First-principles data

Compound  Symmetry  Theory  Shear elastic modulus [GPa]  Elastic modulus [GPa]
NaLiB2C2  P-6m2  r2SCAN  127  298